Simulation summary

## Fe [Fm-3m], (001) surface, 3.4 Å film
PBEsol results
density of states within about 0.2 eV of the Fermi level: 0.869 states/eV per atom
spin polarisation near the Fermi level: -38.65 %

## CuCrSe2 [R3m]
PBEsol results
density of states within about 0.2 eV of the Fermi level: 0.174 states/eV per atom
mean Fermi velocity: 1.901 10⁵ m/s
spin polarisation near the Fermi level: 84.12 %
largest spin moment on one atom: 2.927 μB